{"compound": "scandium trialuminide", "system": "type A step (close-packed edge, {100}-type riser) between (111) terraces, L12 structure, unreconstructed, one layer high, from the vicinal (112) surface with terraces 6.7 Å wide, lowest-energy edge termination in PBEsol at midway chemical potentials, whose least coordinated atom is Sc with 7 neighbours, with 0.33 more Sc atoms per period than the crystal and its terraces would have", "method": "PBEsol", "remark": "the same calculation in r2SCAN+rVV10 missed its lab check", "step energy per repeat unit at the midpoint of the pure-element chemical potential limits [meV]": 523, "E_step per unit length (μ midway between the pure-element limits) [meV/Å]": 90.8, "step formation energy per period in the Al-rich limit (μ_Al of pure Al) [meV]": 837, "step formation energy per period in the Sc-rich limit (μ_Sc of pure Sc) [meV]": 209}
{"compound": "Pca2_1 HfO2 (100) slab in vacuum (6 cation layers)", "system": "Y-doped in the second cation plane, 2 Hf replaced and 1 O removed per 1×2 cell of 51 Å², no adsorbates, polar axis c", "method": "r2SCAN+rVV10", "remark": "not checked against measurements", "E_sol (from bixbyite Y2O3, releasing m-HfO2) [eV per Y]": 0.539, "doping-induced shift of the dopant-side vacuum level relative to the far-side vacuum level [eV]": -0.53}
{"compound": "gas-phase ion-pair formation e⁻ + CrO2Me2 → CrO2Me⁻ + CH3⁺ + e⁻", "method": "PBE0-D3(BJ)//ωB97X-D3(BJ)", "remark": "not checked against measurements", "0 K thermochemical threshold energy [eV]": 9.38}
{"compound": "B-O bond breaking by F⁻(aq) in B2O3 modeled as a B(OH)2-OB(OH)2 cluster", "system": "3 additional explicit H₂O, etchant at 1 mol L⁻¹, associative reaction path", "method": "DLPNO-CCSD(T)/CBS//B3LYP-D4 plus ωB97M-V/SMD solvation", "remark": "this method missed its lab check", "G_rel of the reactant complex (RC) at 25 °C, with the infinitely separated reactants set to zero [kJ/mol]": 15.6, "Gibbs energy of activation Δ‡G for TS1 measured from the isolated reactants (formation of the B-F bond, 25 °C) [kJ/mol]": 35.2, "G(adduct intermediate) − G(separated reactants) at 25 °C [kJ/mol]": 5.5, "Gibbs free energy of TS2 (B–O bond cleavage) relative to the separated reactants at 25 °C [kJ/mol]": 70.1, "Gibbs energy ΔG of the post-reactive complex relative to the reactants at infinite separation (25 °C) [kJ/mol]": 6.1}
{"compound": "amorphous indium gallium oxide (1:2 In:Ga) with one O replaced by Cl", "system": "at an O position whose bonds measured 1.94 and 1.97 Å to Ga and 2.19 Å to In before the defect was introduced", "method": "DD-PBE0", "remark": "a learned potential made the glass; not checked against measurements; one site in one model", "energy of the oxygen vacancy filling reaction with half a molecule of Cl2 (defect charge 0 unfilled and +1 filled, Fermi level at the conduction band minimum, negative if favoured) [eV]": -2.05, "energy of the oxygen vacancy filling reaction with half a molecule of Cl2 (defect charge +2 unfilled and +1 filled, Fermi level at the conduction band minimum, negative if favoured) [eV]": -2.21}
{"compound": "gaseous SiF(NH2)3", "system": "name: triaminofluorosilane", "method": "ωB97X-D3(BJ)", "largest nitrogen–silicon–nitrogen bond angle [degrees]": 123}
{"compound": "4H-SiC", "space_group": "P63mc", "system": "Mg on C's site, 4H polytype, quasi-cubic (k) C site, charge +2, 2 unpaired electrons, Mg relaxed off the site, no free-carrier scattering, 1e20 defects/cm³", "method": "r2SCAN + T-matrix and Boltzmann transport", "remark": "this method missed its lab check on dopants that give free carriers; the defect's scattering is probably a little low; leaves out scattering by the defect's spin or reorientation", "average inverse relaxation time for phonon-defect scattering at 2 THz [ns⁻¹]": 0.96, "average inverse relaxation time for phonon-defect scattering at 3 THz [ns⁻¹]": 33, "average inverse relaxation time for phonon-defect scattering at 4 THz [ns⁻¹]": 72, "average inverse relaxation time for phonon-defect scattering at 6 THz [ns⁻¹]": 110, "average inverse relaxation time for phonon-defect scattering at 8 THz [ns⁻¹]": 200, "average inverse relaxation time for phonon-defect scattering at 12 THz [ns⁻¹]": 220}
{"compound": "the gas-phase dissociative electron attachment e⁻ + Sn(NH2)4 → Sn(NH2)3 + NH2⁻", "method": "ωB97M-V//ωB97X-D3(BJ)", "remark": "not checked against measurements", "0 K thermochemical threshold energy [eV]": 2.47}
{"compound": "the gas-phase dissociative electron attachment e⁻ + CHClBrI → CHClI + Br⁻", "method": "B2GP-PLYP-D3(BJ)//ωB97X-D3(BJ)", "remark": "not checked against measurements", "0 K thermochemical threshold energy [eV]": -0.77}
{"compound": "gas-phase dissociation GaCl3(NMe3)⁺ (in loosely held pieces) → GaCl2(NMe3) + Cl⁺", "method": "ωB97M-V//ωB97X-D3(BJ)", "remark": "not checked against measurements", "ΔE_diss(0 K) [eV]": 8.46}
{"compound": "Hf(NEt2)4 adsorbed on amorphous Al2O3 with 7.2 OH per nm²", "system": "adsorbed as the whole molecule, 0.45 per square nanometre", "method": "RPBE-D3//r2SCAN+rVV10", "remark": "not checked against measurements; one small patch, and a learned potential made the glass; the surface is metastable, as it has a lower form; at best metastable, as a reacted form is lower in r2SCAN+rVV10", "adsorption energy E_ads (negative = exothermic) [eV]": -1.22}
{"compound": "free-standing (111) slab of monoclinic (P21/c) Hf0.5Zr0.5O2 with 8 cation layers", "system": "Hf and Zr ordered in alternating planes, 4 × (O → 2 F) per face per 49 Å² surface cell", "method": "one-shot HSE06 on r2SCAN+rVV10 orbitals and geometries", "remark": "not checked against measurements; the k-mesh can miss a band edge", "electron affinity from the bulk band edge for the surface with the higher vacuum level [eV]": 5.16, "electron affinity (EA) based on the bulk conduction band edge, on the side where the vacuum level is lower [eV]": 5.14}